scandium trialuminide (Al3Sc) [Pm-3m], B in an interstitial position, P_B2H6 = P_H2 = 1 bar, solid solution only, compounds not considered
functional: RPBE on rescaled r²SCAN geometries
remark: not checked against measurements
base-10 logarithm of the solid solubility of boron at 100 °C in atoms per matrix atom: -13.9
base-10 logarithm of the solid solubility of boron at 400 °C in atoms per matrix atom: -5.5

Ru [P63/mmc], B trapped at a vacancy, vacancies in equilibrium, under 1 bar each of B2H6 and H2, if no compound forms
functional: PBEsol on rescaled r²SCAN geometries
remark: not checked against measurements
base-10 logarithm of the solid solubility of boron at 100 °C in atoms per matrix atom: -17.9
base-10 logarithm of the solid solubility of boron at 400 °C in atoms per matrix atom: -6.9

OsAl [Pm-3m], interstitial B, under 1 bar each of B2H6 and H2, if no compound forms
functional: RPBE on rescaled r²SCAN geometries
remark: not checked against measurements
base-10 logarithm of the solid solubility of boron at 100 °C in atoms per matrix atom: -7.5

tantalum carbide (TaC) [Fm-3m], B in an interstitial position, P_B2H6 = P_H2 = 1 bar, solid solution only, compounds not considered
functional: r2SCAN
remark: not checked against measurements
base-10 logarithm of the solid solubility of boron at 100 °C in atoms per matrix atom: -47.4
base-10 logarithm of the solid solubility of boron at 400 °C in atoms per matrix atom: -23.8
base-10 logarithm of the solid solubility of boron at 800 °C in atoms per matrix atom: -12.7